Simulation summary

Task: estimate the r²SCAN+rVV10 result for PH3 adsorbed on hydroxylated wurtzite ZnO(10-10), with 3.0 terminal OH, 3.0 bridging OH and 3.0 H2O per nm² (coverage 0.75 per nm², intact).
Answer: shortest nonbonded P···Zn distance between adsorbate P and surface Zn 3.55 Å and largest change in P-H bond length on adsorption -0.005 Å